Simulation summary

TiTa2C2 (C2/c), (11-1) surface
functional: DFT (r2SCAN)
work function: 3.6 eV

monoclinic RhTa<sub>5</sub> (C2/m), Be<sub>i</sub> defect
functional: DFT (r2SCAN)
binding energy for single-Be insertion: -1.50 eV
ΔV<sub>rel</sub>(Be_i): 11.3 Å3
ΔM<sub>tot</sub> of the cell on adding one Be atom: 0.00 μ_B